Relaxed structures from a DFT study of the gas-phase reaction HfCp2Cl2 + Si(NH2)4 → Hf(NHSi(NH2)3)Cp2Cl + HCl; second reactant: a molecular model of an amino group, surface modeled: silicon nitride

They can include metastable forms and fragments. Learned potentials proposed many of the starting structures.

A free molecule (10 C, 1 Cl, 17 H, 1 Hf, 4 N and 1 Si atoms, singlet), relaxed in ωB97X-D3(BJ):
34
pbc="F F F"
Hf -0.311 -0.594 0.639
C -0.599 -0.553 3.159
H -1.6 -0.373 3.545
C 0.36 0.437 2.854
H 0.227 1.511 2.98
C 1.513 -0.213 2.334
H 2.431 0.27 2
C 1.258 -1.602 2.313
H 1.95 -2.373 1.979
C -0.059 -1.814 2.806
H -0.561 -2.776 2.915
C -1.299 -2.533 -0.648
H -2.276 -2.898 -0.336
C -1.065 -1.488 -1.587
H -1.822 -0.907 -2.108
C 0.329 -1.296 -1.686
H 0.833 -0.547 -2.293
C 0.963 -2.19 -0.785
H 2.038 -2.282 -0.629
C -0.05 -2.976 -0.168
H 0.11 -3.766 0.565
Cl -2.674 -0.009 0.858
N 0.405 1.208 -0.063
H 0.989 1.731 0.575
Si 0.059 2.195 -1.431
N 0.412 3.8 -0.889
H 0.027 4.113 -0.01
H 0.389 4.546 -1.568
N 0.986 2.077 -2.875
H 0.764 1.414 -3.599
H 1.938 2.402 -2.924
N -1.52 1.748 -1.945
H -1.933 2.213 -2.738
H -2.212 1.527 -1.241
